When the reaction O-H* + Ru(EtCp)2 → O-Ru(EtCp)* + EtCpH (Ru(EtCp)2 = bis(ethylcyclopentadienyl)ruthenium) at a full inhibitor layer of aniline (bound by aniline + OH* → C6H6N* + H2O; 4.2 per nm²) on amorphous HfO2 with 6.7 OH per nm² (1.19 nm² cell) is calculated with rev-vdW-DF2//r2SCAN+rVV10 (remark: not checked against measurements; from a constrained structure, not a true saddle; one patch of a glass that a learned potential made), the energy of the transition state with respect to the separated reactants is 4.70 eV, the ΔE‡ (from the adsorbed state) is 5.39 eV and the shift of the transition-state energy by the inhibitor, inhibited less uninhibited surface, each at its best site is 3.89 eV.
We ran r2SCAN+rVV10//rev-vdW-DF2 on Al(N(CH3)2)2I* → Al(N(CH3)2)2* + I* on the Al-terminated Al3Ta(110) surface (remark: the same calculation in rev-vdW-DF2 missed its lab check; the top lies below the separated reactants or products) and found that its activation barrier relative to the adsorbed reactant is 0.53 eV and its saddle-point energy with respect to the gaseous reactant is -2.88 eV.
We ran r2SCAN+rVV10 on a 1T-HfS2-monolayer-supported Ta5 cluster (most stable 3D or vertical isomer) (remark: the program warned about an electronic state) and found that its shortest Ta-Ta distance in the cluster is 2.59 Å, its nearest-neighbour distance to surface S is 2.34 Å, its net atomic charge summed over the cluster, Bader method is 3.02 e, its net Hirshfeld spin moment of the cluster is 0.8 μ_B and its binding energy of the cluster to the surface, relative to the free cluster in the same frozen geometry (positive if bound) is 8.71 eV.
We ran transition-state theory on optB88-vdW//r2SCAN+rVV10 (no better than guessing on published processes) on the initial uptake of tricarbonyl(trimethylenemethane)ruthenium after the inhibitor acetylacetone (enol) (100 Pa; a full layer wherever it stays) on amorphous Si3N4 with 4.3 NH2 and 4.3 NH per nm² versus amorphous SiO2 with 4.1 OH per nm² (precursor at 10 Pa) (remark: r2SCAN+rVV10 missed its lab check on sticking probabilities; first steps on ideal surfaces, not a film's selectivity; one patch of a glass that a learned potential made; the limits are for a further step that takes 1 s or no time; the reference surface relaxed to a lower form; the slab has a lower form; this approach missed its lab check on selectivity) and found that its lower bound on log10 of the Si3N4:SiO2 uptake-rate ratio at 250 °C is -12.0, its lower bound on log10 of the Si3N4:SiO2 uptake-rate ratio at 350 °C is -9.8, its upper bound of the log10 uptake-rate ratio of Si3N4 to SiO2 at 250 °C is -9.7 and its upper bound of the log10 uptake-rate ratio of Si3N4 to SiO2 at 350 °C is -5.9.
We ran r2SCAN + one-dimensional multiphonon theory with HSE06 coupling on Y on Si's site in diamond cubic Si [Fd-3m] (net spin 0 μB at charge +1 and 1 μB at charge 0) (remark: such values missed their lab check badly, and real capture can be far faster) and found that its hole trapping cross-section at 300 K, direct multiphonon mechanism, trap charge 0 before capture is 1.8e-15 cm².
When a surface Al atom (bonded to 3 O, and to S of the adsorbate; 0.3 Å above the adsorbate-free surface's top heavy atom) beside intact adsorbed H2S on bare α-Al2O3(0001) (coverage 0.73 per nm²) is calculated with PBEsol ΔSCF on r2SCAN+rVV10 geometries (remark: its lab check passed, but had no case like this; its calibration, in a metal, may not carry over; at best metastable, as a reacted form is lower), the binding energy Eb of the aluminum 2p3/2 level with respect to the vacuum level of the surface without adsorbates (calibrated to one measured line) is 78.48 eV.
When an O atom (bonded to 1 Ga and 3 Zn; 2.95 Å from the defect) at interstitial H (charge +1; as a hydroxyl; nearest metals Ga at 2.5 Å, Zn at 2.7 Å, In at 2.9 Å, Ga at 3.0 Å and In at 3.0 Å) in amorphous InGaZnO4 with a low mass density of 5.24 g cm⁻³ is calculated with HSE06 on r2SCAN geometries (remark: such values missed their lab check; a learned potential made the glass), the electric quadrupole coupling constant C_Q of the O-17 nucleus is -3.52 MHz.
When a free-standing slab model of the anatase (I41/amd) TiO2 (001) surface containing 3 cation layers (clean slab) is calculated with r2SCAN+rVV10 (remark: not checked against measurements), the surface stress σs parallel to the 3.77 Å side of the cell (+ tensile, − compressive) is 2.91 N/m, the surface stress perpendicular to the 3.77 Å cell edge (tensile positive) is 2.94 N/m and the abs. shear surface stress (along the 3.77 Å cell axis) is 0.08 N/m.
When a Na_{Ga} center in monoclinic Ga2O3 (charge -2, on the Ga site with 6 O at 1.94 to 2.07 Å, atom: Ga with 6 O at 1.87 to 2.13 Å, 3.0 Å from the defect) is calculated with r2SCAN ΔSCF (remark: such values missed their lab check, which had only other elements), the Ga 2p core-level shift relative to the same site in the perfect crystal is -0.96 eV, the Ga 2p BE shift referenced to the mean over Ga sites in the pristine host is -1.00 eV, the initial-state contribution to the Ga 2p core-level shift relative to the same site in the perfect crystal is -0.96 eV and the core-hole screening component of the gallium 2p XPS chemical shift vs. the same crystallographic site in the defect-free crystal is 0.00 eV.
When S-site CH2 substitutional in a freestanding trigonal-prismatic (2H) WS2 monolayer is calculated with DFT-HSE06 (remark: not checked against measurements), the formation energy when neutral (from graphite, H2 gas and α-S) is 2.11 eV.
When In-doped wurtzite Al0.67Sc0.33N with In on 16.7% of cation sites (stress-free, Al24Sc16In8N48 SQS supercell, one configuration, monodomain) is calculated with r2SCAN+rVV10 (remark: not checked against measurements), the piezoelectric constant e33 is 2.27 C/m², the piezoelectric constant e31 is -0.70 C/m², the piezoelectric constant e15 is -0.28 C/m² and the e31,f is -2.09 C/m².
When a (112) slab of MoSi2 [I4/mmm, tetragonal] (outer planes as cut: Mo/Si/Si/Mo at depths of 0.0/0.6/1.3/2.0 Å, axes: 3.2 × 3.2 × 7.9 Å) is calculated with optB88-vdW//rev-vdW-DF2 (remark: not checked against measurements), the workfunction is 3.83 eV. Experimentally, MoSi2 (I4/mmm) has a work function of 4.73 eV.